Simulation summary

Ga-site W with added H close to the a-SiO2/a-InGaZnO4 interface, 6.1 Å into the a-InGaZnO4 from interface 1 by hybrid DFT (HSE06) (remark: one site in one model; the passivant doesn't stay bonded at the defect) → net spin magnetic moment in charge state +4 0.00 Bohr magnetons
O-vacancy defect near the interface of an amorphous Al2O3 film on amorphous InGaZnO4, site in the amorphous InGaZnO4 film, 6.6 Å off interface 2, bonds to 2 gallium, 1 indium and 1 zinc by hybrid DFT (HSE06) (remark: one site in one model) → net spin magnetic moment in charge state +1 1 Bohr magnetons, minimum Zn-In distance across the vacancy (q = +1) 3.16 Å, maximum on-site spin moment from Hirshfeld partitioning, on In, charge state +1 0.24 Bohr magnetons
C on Si's site near the interface of SiO2 on 4H-SiC(1-100), 1.1 Å into the 4H-SiC from interface 1, at a site bonded to 3 C + 1 O by hybrid DFT (HSE06) (remark: one site in one model) → net spin magnetic moment in charge state -2 0.00 Bohr magnetons, distance from the C atom to its nearest bonded neighbour, C, charge state -2 1.605 Å, intrinsic atomic orbital (IAO) partial charge of C in charge state -2 -0.25 e
single W vacancy in a freestanding 2H-WSe2 monolayer by hybrid DFT (HSE06) (remark: the spin is unsure; such sites, shapes and spins missed their lab check) → total spin magnetization for charge state +1 3 Bohr magnetons, total spin magnetization for charge state 0 0.0 Bohr magnetons, total spin magnetization for charge state -1 3 Bohr magnetons